First-principles data

Q: What does r2SCAN+rVV10 give for the reaction As-Se + HF → As-F + H-Se of one molecule with one As-Se bond in amorphous As2Se3 (at one 2.41 Å bond picked as typical, with the attacked As bonded to 3 Se, and the leaving Se to 2 As at an angle of 94° to the bond) (remark: not checked against measurements; a learned potential made the glass)?
A: The pre-reaction complex (PRC) formation energy from the free gas molecule and the empty glass host is -0.45 eV.

Task: estimate the RPBE//rev-vdW-DF2 result for the reaction Rh(EtCp)(chd)* → Rh(chd)* + (EtCp)* on Rh(211) precovered with 1.1 (EtCp) per nm² (1.78 nm² cell, chd: 1,3-cyclohexadiene) (remark: DFT didn't follow the whole path; the clean surface's value is doubtful).
Answer: E$_{TS}$(covered) − E$_{TS}$(clean), both relative to the gas phase 0.58 eV